Q: What does LDA give for Cd₄GeSiO₈ (space group P2/m, #10) (biaxially strained by +2.4% in the (010) plane)?
A: The mean electron mass is 0.15 electron masses.

Task: estimate the DD-RSH-CAM+SOC result for RuN₃O₃Br (space group P6₃mc, #186).
Answer: computed band gap 3.72 eV

Task: estimate the PBEsol result for Cr₂Co₃ (space group I4/mmm, #139) (remark: doubtful).
Answer: largest spin moment on one atom 0.364 μB

Q: What does HSE06 give for GaB₂NSb₂ (space group P3m1, #156)?
A: The lowest optical phonon at the zone centre (negative if imaginary) is 74.92 cm⁻¹.

Task: estimate the PBEsol result for Y₂O (space group P3̄m1, #164).
Answer: density of states within about 0.2 eV of the Fermi level 1.029 states/eV per atom, mean Fermi velocity 2.747 10⁵ m/s, shear modulus (Hill average) 33.84 GPa, Young's modulus (Hill average) 89.62 GPa, elastic constant C11 164.3 GPa and elastic constant C12 40.85 GPa

Q: What does PBEsol give for Mg₇NiO₈ (space group P4/mmm, #123)?
A: The density of states within about 0.4 eV of the Fermi level is 0.087 states/eV per atom and the largest spin moment on one atom is 1.354 μB.

Task: estimate the AM05 result for MgTl₂P₂ (space group P6₃/mmc, #194).
Answer: density of states within about 0.2 eV of the Fermi level 0.244 states/eV per atom

Task: estimate the rMGGAC result for KNaMnH6 (space group I-4m2).
Answer: largest spin moment on one atom 3.135 μB